initially bare Ag(100), after adsorbing 12.0 Br per nm², removal of one surface atom as AgBr(g), 1.33 nm² cell by rev-vdW-DF2//r2SCAN+rVV10 (remark: not checked against measurements; a rebuilt layer, which a real surface needn't reach; an upper bound) => removal energy at the easiest site found, with any ligands taken from the surface 2.11 eV